w-BN, uniaxially strained by +3% along [0001] by PBE+D3(BJ) → lowest optical-branch frequency at the BZ center (negative for an imaginary mode) 467.9 cm⁻¹, ⟨ε∞⟩ 4.664; vs observed: unstrained BN (phase not stated): electronic permittivity 4.5 (optical dielectric constant)
Y2ScBiO6 in R3 by PBEsol0 → calculated energy band gap 4.9 eV
cubic Cs2AgBiCl6 by GLLB-SC → me* 0.38 mₑ
HfZrV2O8 in C222 by PBEsol → ΔEf -2.9 eV/atom